Computed values

self-trapped holes (a peroxide at charge +2) in amorphous In-Zn oxide (In:Zn = 2:1), on atoms within a few Å of an O site at the top of the valence band, originally bonded to Zn at 1.90 Å, Zn at 2.06 Å, In at 2.19 Å, In at 2.34 Å | r2SCAN (remark: a learned potential made the glass; not checked against measurements, and a related check on crystals missed; a single hole may be bound too weakly; one site in one model; the holes would rather be in the valence band) | effective correlation energy U: -0.24 eV